First-principles data

Q: What does DFT-r2SCAN give for Ga2Pd5Ge (Pbam)?
A: The formation energy is -0.56 eV per atom.

Q: What does DFT-r2SCAN give for Mo4N5 (C2/m)?
A: The formation energy is -0.53 eV per atom.

Q: What does DFT-r2SCAN give for IrSrO4 (P21/c)?
A: The formation energy is -1.65 eV per atom.

Task: estimate the DFT-PBEsol result for Al2ZnPt2Si (I-42d).
Answer: formation energy -0.69 eV per atom

Task: estimate the DFT-HSE06 result for Ti2ScLiN4 (Ccc2).
Answer: formation energy -1.59 eV per atom

Task: estimate the r2SCAN+rVV10 result for 2H-niobium ditelluride (P63/mmc) (non-spin-polarized).
Answer: formation energy -0.53 eV per atom

Q: What does r2SCAN+rVV10 give for AlAgCs2F6 (Fm-3m)?
A: The formation energy is -3.12 eV per atom.

Task: estimate the r2SCAN+rVV10 result for Pa3TlO8 (R-3m).
Answer: formation energy -3.46 eV per atom

Q: What does DFT-r2SCAN give for Ni3CoSr4B4N4 (P-42m)?
A: The formation energy is -0.80 eV per atom.

Task: estimate the DFT-r2SCAN result for NaSr4YAlCm(BO3)6 (P1).
Answer: formation energy -3.08 eV per atom

Task: estimate the DFT-r2SCAN result for Pd5Fe (Cmmm).
Answer: formation energy -0.14 eV per atom

Task: estimate the DFT-PBEsol result for Bi3KO5 (Pc).
Answer: formation energy -1.27 eV per atom

Task: estimate the r2SCAN+rVV10 result for AuCs2H2 (Cmce).
Answer: formation energy -0.25 eV per atom

Q: What does DFT-r2SCAN give for Hf3Sc3Hg2PbN5 (P3m1)?
A: The formation energy is -1.52 eV per atom.

Q: What does HSE06+D3 give for strontium iodide (P-3m1)?
A: The formation energy is -1.90 eV per atom.
Measurements on SrI2 (Pbca) find a formation enthalpy of -561.49 kJ/mol (single crystal, 298.15 K, solution calorimetry).

Task: estimate the DFT-r2SCAN result for SiB12C2 (Cm).
Answer: formation energy -0.11 eV per atom